Calculated properties

Crystal	System	Functional	Remark	Isotropic hyperfine interaction with the indium-115 nucleus [MHz]	Smallest-magnitude principal value of the ¹¹⁵In hyperfine tensor [MHz]	Middle eigenvalue of the In-115 hyperfine matrix (ordered by magnitude) [MHz]	¹¹⁵In hyperfine interaction along the principal axis of strongest coupling [MHz]
amorphous indium gallium zinc oxide with an atomic ratio of In:Ga:Zn = 2:1:1	In atom (neighbours O at 2.05, 2.12, 2.16, 2.19 and 2.23 Å; H at 2.02 Å; nearest metal Zn at 3.01 Å; 2.02 Å from the defect) at interstitial H (charge 0; as H on metal; nearest metals Zn at 1.8 Å, Zn at 1.9 Å, In at 2.0 Å, Zn at 2.4 Å and Ga at 3.2 Å)	LAK on r²SCAN geometries	a learned potential made the glass; the isotropic part lacks core polarization; this form is never the stable one in HSE06	-111	-81.0	-125	-128